crystal; case; theory; remark; ionization energy shift with respect to the bare film (referenced to the bulk band edge, average of both faces) [eV]
free-standing (110) slab of tetragonal (P42/nmc) HfO2 with 4 cation layers; indexed with a = 3.6 Å, b = 3.6 Å, c = 5.2 Å, coverage of 2 H2O per 26 Å² on each surface; HSE06 on r2SCAN+rVV10 geometries; "not checked against measurements; the bare film was held to its symmetry; sensitive to the arrangement of H"; -2.56